PBEsol+D3(BJ) gives Na2ZnO2 [Ibam] a computed minimum direct energy gap of 1.351 eV. HSE06@PBE predicts that wurtzite AlSb (+2.25% shear deformation between [11$\bar{2}$0] and [0001]) has a computed minimum direct energy gap of 1.567 eV. In the lab, unstrained AlSb (F-43m) shows a smallest direct gap of 2.3 eV (300 K).